Q: What does r2SCAN+rVV10 give for SnTeSe4 (space group P2/m, #10) (at 300 K)?
A: The median speed (heat carriers along the best direction) is 1.7 km/s and the median lifetime (heat carriers along the best direction) is 12 ps.

Q: What does r²SCAN give for RbSbO2 (space group C2/c) (at 300 K)?
A: The median speed (heat carriers along the worst direction) is 1.1 km/s and the median lifetime (heat carriers along the worst direction) is 6.0 ps.